crystal; space group; case; functional; remark; result
K2Ag2CuPdS4; Cm; on the lattice of K2Na2CuPdS4; BEEF-vdW; doubtful: a control may not isolate what it is meant to, or may not be quite as described; mean density of states in a window of roughly ±0.2 eV centred on E_F 0.236 states/eV per atom
orthorhombic Sn3Mg4; Immm, orthorhombic; applied [100]–[010] shear of +5.4%; GGA-PBEsol; -; "mean density of states in a window of roughly ±0.2 eV centred on E_F 0.404 states/eV per atom; E(ε) − E(0) 2.881 meV/atom; τ 0.767 GPa"
monoclinic Ni3Ru3Ge2Si2; Cm, monoclinic; +1% equibiaxial strain in (010); GGA-PBEsol; -; "mean density of states in a window of roughly ±0.2 eV centred on E_F 0.703 states/eV per atom; E(ε) − E(0) 1.869 meV/atom; average in-plane stress (σ_xx + σ_yy)/2 (tensile > 0) 2.158 GPa"
Mn5Co; P-62m; -; MS-B86bl; -; mean density of states in a window of roughly ±0.2 eV centred on E_F 1.202 states/eV per atom